## La2Au3Al5 in Ibam
r2SCAN meta-GGA results
Al 3p orbital occupancy per atom: 2.3
aluminum 3p band centre (filled states only, Fermi level at zero): -2.98 eV

## CuV2S4 in F-43m
r2SCAN meta-GGA results
first-neighbor distance r(Cu–S): 2.19 Å
first-neighbor distance r(V–S): 2.36 Å

## monoclinic Ti2Pd8Zn in C2/m
r2SCAN meta-GGA results
ρλ product along the least favorable axis: 20.0 ×10⁻¹⁶ Ω m²

## monoclinic Lu2MoO6 in C2/c
r2SCAN meta-GGA results
O 2p orbital occupancy per atom: 4.8
oxygen 2p band centre (filled states only, valence band top at zero): -3.09 eV

## hexagonal BaTiS3 in P63/mmc
r2SCAN meta-GGA results
L* (CIELAB colour): 61
a* coordinate in CIELAB color space: 4
CIELAB yellow-blue coordinate b*: 6
C*ab: 7

## GdCo2B2 in I4/mmm
r2SCAN meta-GGA results
imaginary dielectric function ε2 (interband only) at 0.5 eV: 15
imaginary dielectric function ε2 (interband only) at 0.75 eV: 20
imaginary dielectric function ε2 (interband only) at 1 eV: 26
imaginary dielectric function ε2 (interband only) at 1.25 eV: 24
imaginary dielectric function ε2 (interband only) at 1.5 eV: 18
imaginary dielectric function ε2 (interband only) at 2 eV: 17

## tetragonal CuAg12Au3 in P4/mmm
r2SCAN meta-GGA results
R(450 nm): 65 %
R(550 nm): 91 %
R(633 nm): 96 %
R(650 nm): 96 %

## Li8Sm7Ge10 in Cmmm
r2SCAN meta-GGA results
remark: metallic, and in good metals electrons carry most of the heat
Pugh's ratio B/G: 1.26
longitudinal sound velocity vL: 4.71 km s⁻¹
transverse acoustic velocity: 2.92 km s⁻¹
average speed of sound: 3.22 km s⁻¹
θD: 355 K
minimum lattice thermal conductivity: 0.80 W/(m·K)

## monoclinic K2VCl4F2 in C2/m
r2SCAN+U shifted to the HSE06 gap results
direct absorption onset at α = 1 μm⁻¹: 3.16 eV
computed absorption onset relative to the band gap: 0.10 eV
direct absorption onset at α = 10 μm⁻¹: 3.64 eV
coefficient of direct absorption for 589 nm light: 0.00 per μm
limiting efficiency of a 0.5-micrometre-thick solar cell based on the direct absorption spectrum: 3.0 %

## orthorhombic La2NiRu2 in Immm
r2SCAN meta-GGA results
main component Vzz of the EFG tensor at La: -11.2 ×10²¹ V/m²
(Vxx − Vyy)/Vzz at the La site: 0.76
unsigned quadrupole coupling constant (QCC) of La: 55.8 MHz
highest pure quadrupole resonance frequency of lanthanum: 11.2 MHz
main component Vzz of the EFG tensor at Ni: 3.27 ×10²¹ V/m²
(Vxx − Vyy)/Vzz at the Ni site: 0.76

## HfTiCo2Ir2Ga2 in P-4m2
r2SCAN meta-GGA results
Bader volume averaged over Hf sites: 11.9 Å^3
Bader volume averaged over Ti sites: 9.0 Å^3
Bader volume averaged over Co sites: 12.8 Å^3
Bader volume averaged over Ir sites: 21.3 Å^3
Bader volume averaged over Ga sites: 12.2 Å^3

## Hf3ZrCo2 in Pmc21
r2SCAN meta-GGA results
main component Vzz of the EFG tensor at Zr: -2.43 ×10²¹ V/m²
(Vxx − Vyy)/Vzz at the Zr site: 0.45
unsigned quadrupole coupling constant (QCC) of Zr: 10.4 MHz
highest pure quadrupole resonance frequency of zirconium: 2.99 MHz

## monoclinic CdBe2F6 in C2/c
HSE06 hybrid DFT results
computed min. direct gap: 7.57 eV
bandgap calculated with spin–orbit coupling (SOC): 7.33 eV

## C6H11NO4 in C2
r2SCAN+rVV10 results
shear modulus: 10.4 GPa
Young's modulus: 26.1 GPa
Poisson ratio (ν): 0.25
ρ_calc: 1.50 g/cc
bulk modulus under hydrostatic loading: 14.2 GPa
A^U: 1.9

## orthorhombic HfNb3Ru4 in Pmmm
r2SCAN meta-GGA results
bandgap calculated with spin–orbit coupling (SOC): 0.00 eV

## orthorhombic LaNiAg2 in Cmcm
r2SCAN meta-GGA results
ε1 at 633 nm: -0.28
ε2 at 633 nm: 18

## orthorhombic Ba2CrS4 in Pnma
r2SCAN+rVV10 results
shear modulus: 19.6 GPa
Young's modulus: 50.8 GPa
Poisson ratio (ν): 0.30
ρ_calc: 4.14 g/cc
bulk modulus under hydrostatic loading: 40.7 GPa
A^U: 0.29

## SrRhSn4 in Cmcm
r2SCAN meta-GGA results
atomic volume: 25.0 Å3/atom

## orthorhombic KCaAlF6 in Imma
r2SCAN shifted to the HSE06 gap results
refractive index n along [100] at λ = 589 nm: 1.39
real part of the refractive index for E ∥ b at 589 nm: 1.40
index of refraction for c-polarized light (589 nm): 1.39

## tetragonal Nd2Bi in I4/mmm
r2SCAN+rVV10 results
ε1 at 633 nm: 7.2
ε2 at 633 nm: 12

## rhombohedral Ta3CSe3 in R-3
r2SCAN+rVV10 results
C11: 193 GPa
C12: 56.3 GPa
C13: 25.2 GPa
C33: 65.6 GPa
C44: 14.1 GPa
C14: -0.1 GPa

## trigonal BaSc2S3 in P-3m1
r2SCAN meta-GGA results
imaginary dielectric function ε2 (interband only) at 0.5 eV: 44
imaginary dielectric function ε2 (interband only) at 0.75 eV: 11
imaginary dielectric function ε2 (interband only) at 1 eV: 4.7
imaginary dielectric function ε2 (interband only) at 1.25 eV: 3.1
imaginary dielectric function ε2 (interband only) at 1.5 eV: 1.9
imaginary dielectric function ε2 (interband only) at 2 eV: 1.4

## monoclinic Ge2SbTe4 in C2/m
r2SCAN+rVV10 results
Te 5s orbital occupancy per atom: 1.8
tellurium 5s band centre (filled states only, Fermi level at zero): -11.14 eV
Te 5p orbital occupancy per atom: 4.2
tellurium 5p band centre (filled states only, Fermi level at zero): -2.67 eV

## triclinic CsMn5S8 in P1
r2SCAN meta-GGA results
magnetization M: 0.29 μB per atom

## orthorhombic CsNdCdTe3 in Cmcm
r2SCAN+rVV10 results
ΔEf: -1.32 eV atom⁻¹

## Hf3Fe5P4 in Pm
r2SCAN meta-GGA results
Hf 5d partial density of states at the Fermi level per eV per Hf atom: 0.28
Fe 3d partial density of states at the Fermi level per eV per Fe atom: 0.69
P 3p partial density of states at the Fermi level per eV per P atom: 0.067

## orthorhombic Ta5VW6 in Immm
r2SCAN meta-GGA results
imaginary dielectric function ε2 (interband only) at 0.5 eV: 28
imaginary dielectric function ε2 (interband only) at 0.75 eV: 21
imaginary dielectric function ε2 (interband only) at 1 eV: 21
imaginary dielectric function ε2 (interband only) at 1.25 eV: 22
imaginary dielectric function ε2 (interband only) at 1.5 eV: 22
imaginary dielectric function ε2 (interband only) at 2 eV: 17

## tetragonal Mn2Fe4GeSi in P-4m2
r2SCAN meta-GGA results
minimum Fe–Fe interatomic distance: 2.49 Å
first-neighbor distance r(Fe–Si): 2.49 Å
first-neighbor distance r(Mn–Fe): 2.50 Å
first-neighbor distance r(Mn–Ge): 2.55 Å

## LaGa3SnS7 in P21/c
r2SCAN meta-GGA results
energy separation ΔE to the next valence band: 0.00 eV

## tetragonal Ca2Pd3InGa4 in P-4m2
r2SCAN meta-GGA results
bare conduction-electron plasma energy Ep: 5.26 eV
minimum unscreened ħω_p over polarizations: 3.48 eV
lowest plasmon energy: 12.60 eV
localised surface plasmon Q factor (−ε1/ε2) for 633 nm light: 1.4
solar absorptance of an opaque sample: 28 %
luminous transmittance of a 10 nm thick film: 42 %

## AcMnOsGe2 in I-4m2
HSE06 hybrid DFT results
computed band gap: 0.00 eV

## Ba4AgBi8 in Pmm2
r2SCAN+rVV10 results
N(EF) with SOC: 0.37 per eV per atom